| compound | space group | system | method | result |
|---|---|---|---|---|
| In7GaAs8 | I-4m2 | Sn substituting for In (site 3 of 3), 1 in 14 | PBEsol | cell parameter a 8.583 Å; c lattice constant 12.07 Å; ⟨dNN⟩ (dopant site, 4-fold coordination) 2.643 Å; volume change per atom 0.815 % |
| PrRu2P2 | I4/mmm | - | HSE06 | density of states N(E) averaged over approximately EF ± 0.2 eV 0.298 states/eV per atom; spin polarization around the Fermi energy 3.90 %; max. atomic spin moment ms 2.000 μB |
| tetragonal Bi2O2Te (bismuth oxytelluride) | I4/mmm, #139 | indium replacing bismuth, doped with 10% indium | PBEsol | density of states N(E) averaged over approximately EF ± 0.4 eV 0.086 states/eV per atom |
| Au4Cu2LiZn2 | C2/m | - | r2SCAN | K0 123 GPa |